Crystal  Symmetry  Case  Theory  Remark  Result
Ta$_{2}$HfVC$_{3}$  Cm  -  DFT (LDA)  -  density of states within about 0.2 eV of the Fermi level 0.431 states/eV per atom
CrHfF6  R-3  -  TM  -  calculated band gap 0.00 eV
Ca$_{2}$LaPt$_{2}$PdPb$_{3}$  Amm2  -  DFT-PBEsol  -  lowest optical phonon at the zone centre (negative if imaginary) 59.83 cm⁻¹
Ga$_{6}$AsSb$_{5}$  C222  -  PET-MAD-S 1.6 (machine-learned potential)  -  lowest optical phonon at the zone centre (negative if imaginary) 60.41 cm⁻¹
Ag$_{2}$InGaO$_{4}$  P312  -  MACE-MPA-0 (machine-learned potential)  -  energy of formation -1.26 eV/atom
TaW$_{2}$  Fd$\bar{3}$m  -  DFT-PBEsol  -  volume 17.0 Å³/atom
TlPb$_{2}$F$_{5}$  I4/mmm  -  DFT (LDA)  -  mean electron mass 0.50 m_e
MoFeIr2  P4/mmm  +2.4% uniaxial strain along [001]  DFT-HSE06  -  volume 13.4 Å³/atom
Mg$_{7}$S$_{5}$SeTe  R3m  -  DFT-PBEsol  -  energy of formation -1.28 eV/atom
NaTaF6  P42/mcm  +4.5% shear strain between [001] and [110]  DFT-HSE06  -  calculated band gap 8.48 eV
rutile WO2  P42/mnm  +0.5% biaxial strain in the (100) plane  DFT-HSE06  -  density of states within about 0.2 eV of the Fermi level 0.154 states/eV per atom
Ti$_{5}$Ta  P$\bar{6}$2m  +2.4% uniaxial strain parallel to [0001]  PET-OMAD-S (machine-learned potential)  -  volume 17.1 Å³/atom
C$_{6}$HF$_{2}$N$_{3}$O$_{6}$  C2  at 1.5 GPa  HSE06+D3  -  calculated smallest direct gap 4.307 eV; hole mass (harmonic mean over directions) 3.152 m_e
TaRh3Co3Al  Amm2  -  DFT-HSE06  -  density of states within about 0.2 eV of the Fermi level 0.481 states/eV per atom
TiCoCu  I4mm  -  RPA@PBEsol  doubtful: it includes the strain energy of another functional's geometry  energy of formation -0.18 eV/atom
V$_{3}$Te$_{2}$Se$_{4}$  Cm  +1% uniaxial strain parallel to [010]  rev-vdW-DF2  -  volume 21.2 Å³/atom
ZrSn$_{2}$S$_{6}$  R$\bar{3}$  -  r²SCAN+D3(BJ)  -  density 4.136 g/cm³; mean distance to the nearest neighbour 2.568 Å; lattice constant a 6.368 Å; lattice constant c 17.87 Å; mean distance from the Zr site to its 6 nearest neighbours 2.594 Å
FeRhNi$_{4}$  Amm2  (001)-plane biaxial strain: -1%  DFT-PBEsol  -  lattice constant a 4.032 Å; lattice constant b 7.471 Å; lattice constant c 4.396 Å; density 9.869 g/cm³; mean distance to the nearest neighbour 2.463 Å; shortest distance from Fe to its first shell of neighbours 2.453 Å
PuAs  Fm-3m  -  DFT-HSE06  -  volume 25.8 Å³/atom
V$_{2}$Fe  P$\bar{3}$m1  -  DFT-PBEsol  -  density of states within about 0.2 eV of the Fermi level 0.605 states/eV per atom
ordered Cd$_{0.4}$Hg$_{0.6}$Te  R3m  -  DFT-HSE06  doubtful: differences from other cells or methods may come from unequal k-meshes, smearings or other settings  calculated band gap 0.39 eV
Co7In  Fm-3m  at 5 GPa  DFT-PBEsol  -  lattice constant a 7.105 Å; density 9.765 g/cm³; mean distance to the nearest neighbour 2.512 Å; shortest distance from In to its first shell of neighbours 2.512 Å; longest distance from In to its first shell of neighbours 2.512 Å; change in volume -2.347 %
BaLa$_{2}$Co  R$\bar{3}$m  -  DFT-PBEsol  -  elastic Debye temperature 127.3 K
Sc5AlGaN7  R3m  -0.5% biaxial strain in the (0001) plane  DFT-r2SCAN  -  volume 10.6 Å³/atom